| formula | space group | case | lab value | theory | remark | result |
|---|---|---|---|---|---|---|
| In3SnBi | P21/m, #11 | - | - | r²SCAN | without LO-TO splitting | top optical phonon 115 cm⁻¹ |
| SrZnO2 | R-3m | (11-20) surface, 7.6 Å film | - | LDA | doubtful: it includes the strain energy of another functional's geometry | surface energy 0.60 J/m² |
| InGaAl2P2Sb2 (010) | Cm, #8 | 4.1-Å-thick slab | - | HSE06@PBE | - | electron affinity 3.39 eV |
| CdSnO2 | Pmm2, #25 | neutral missing cadmium atom (site 1 of 2), 24-atom host supercell, chemical potentials taken from the elemental phases | - | PET-OMat-S+D3(BJ) (machine-learned potential) | doubtful: a label or description may not fit the structure that was computed | defect formation energy 2.62 eV |
| AuCu2Zn | Pmm2 | (110) surface, 4.3 Å film | - | GGA-PBEsol | doubtful | density of states within about 0.2 eV of the Fermi level 0.353 states/eV per atom |
| Cd4Se3Te | P3m1 | neutral Cd-on-Te antisite (site 1 of 2), 48-atom cell, from the pure elements | - | MACE-MPA-0+D3(BJ) (machine-learned potential) | - | defect formation energy 2.24 eV |
| Sr4Li4Cu3AgO8 | Pm, #6 | - | - | DD-r²SCANH | - | calculated band gap 3.87 eV |
| Sr2Ag3AlSn4 | P-4m2 | - | - | BEEF-vdW | - | density of states within about 0.4 eV of the Fermi level 0.289 states/eV per atom |
| BaAu8Cu4 | C2/m, #12 | silver on the gold site (14-fold site), 1/16 substitution | - | N12 | - | density of states within about 0.4 eV of the Fermi level 0.252 states/eV per atom |
| RbLaTl2Br6 | R3, #146 | barium on the rubidium site, 1/4 substitution | - | GGA-PBEsol | - | net spin moment of the cell 1 μB; largest spin moment on one atom 0.139 μB |
| Fe2Hf3Si4 | C2/m | - | - | GGA-PBEsol | - | energy of formation -0.79 eV per atom |
| CaMg8Al4 | C2/m, #12 | neutral missing magnesium atom (14-fold site), 26-atom host supercell, chemical potentials taken from the elemental phases | - | MACE-MPA-0 (machine-learned potential) | - | defect formation energy 0.91 eV |
| Fe4Zn3 | - | (001) film, about 10 Å thick ({100} on the underlying cubic axes), with In for the outermost Zn | - | r²SCAN | - | density of states within about 0.2 eV of the Fermi level 0.801 states/eV per atom; spin polarisation near the Fermi level -54.60 %; largest spin moment on one atom 2.758 μB |
| Y3AlO | Pm-3m | Lu substituting for Y, 1 in 24 | - | BEEF-vdW | - | substitution energy 0.23 eV |
| In4GaAsSb4 (11-20) | R3m, #160 | 6.7-Å-thick slab | - | GGA-PBEsol | - | electron affinity 4.53 eV |
| Si5Ge3Sn2 | Imm2, #44 | neutral interstitial lithium, 30-atom simulation cell | - | LDA | - | calculated gap between filled and empty levels 0.000 eV |
| Mg14YMn | P-6m2, #187 | neutral manganese-on-magnesium antisite (next to 12 Mg), 32-atom host supercell, chemical potentials taken from the elemental phases | - | r²SCAN | doubtful: it includes the strain energy of another functional's geometry | defect formation energy 0.36 eV |
| Cu2O (100) | P43212, #96 | 3.7-Å-thick slab | bulk Cu2O (Pn-3m): band gap = 2.17 eV (300 K, direct) | HISS | doubtful: a label or description may not fit the structure that was computed | calculated smallest direct gap 1.950 eV |
| HfNiGe | F-43m, #216 | neutral missing nickel atom, 24-atom host supercell, chemical potentials taken from the elemental phases | - | SCAN+rVV10 | doubtful: it includes the strain energy of another functional's geometry | defect formation energy 2.25 eV |
| KTlAu2Te2 (11-20) | P-3m1, #164 | 11.6-Å-thick slab | - | GGA-PBEsol | - | ionization potential 4.47 eV |
| LaCoGe3 | I4mm, #107 | gallium on the germanium site (5-fold site), 1/15 substitution | - | r²SCAN | - | substitution energy 0.01 eV |
| galena (PbS) | Fm-3m | Sb substituting for S, 12.5% Sb | - | rVV10 | - | calculated gap between filled and empty levels 0.000 eV |
| ZrTi3S4Se4 | - | 2D form | - | rev-vdW-DF2 | - | work function 5.58 eV |
| Al5PSb4 | Imm2, #44 | neutral missing aluminum atom (next to 2 P and 2 Sb), 70-atom simulation cell | - | HSE | - | calculated widest gap near the Fermi level 0.864 eV; calculated gap between filled and empty levels 0.000 eV |
| Ca5As4P4 (010) | C2/m, #12 | 12.1-Å-thick slab | - | r²SCAN | - | ionization potential 3.80 eV |
| Y3IrNi2Al3 | P31m, #157 | neutral nickel-on-yttrium antisite, 27-atom simulation cell | - | HSEsol | - | density of states within about 0.4 eV of the Fermi level 0.482 states/eV per atom |
| Ba3Mn2CoO9 | R3m, #160 | neutral missing barium atom (site 1 of 3), 30-atom host supercell, chemical potentials taken from the elemental phases | - | AM05 | doubtful: it includes the strain energy of another functional's geometry | defect formation energy 8.11 eV |
| HfZrIr2Ni2 | Pm, #6 | - | - | GGA-PBEsol | - | volume 15.5 Å³ per atom |
| Mg2HfO4 | C2/m, #12 | - | - | WC | - | volume 12.9 Å³ per atom |
| Nb2WSe2Te4 | P3m1 | - | - | HSE | - | density of states within about 0.4 eV of the Fermi level 0.480 states/eV per atom |
| BaCuSb | P63/mmc, #194 | tin on the antimony site, 1/8 substitution | - | GGA-PBEsol | doubtful | net spin moment of the cell 0.314 μB; largest spin moment on one atom 0.031 μB |
| RbNaS (100) | P4/nmm, #129 | 4.7-Å-thick slab | - | SCAN | - | electron affinity 0.80 eV |